Task: estimate the PET-OMat-S (machine-learned potential) result for NiB (P21/m, No. 11).
Answer: max. Γ phonon freq. (computed cell) 754.7 1/cm

Q: What does GFN1-xTB (tight binding) give for Ga3AlPBiAs2 (Pm, No. 6)?
A: The Debye temperature from elastic constants is 233.8 K.